DFT-r2SCAN predicts that AgMg2InS4 [#121] (at a temperature of 300 K) has a median free path (heat carriers) of 30 nm, a median speed (heat carriers) of 2.3 km/s and a median lifetime (heat carriers) of 16 ps.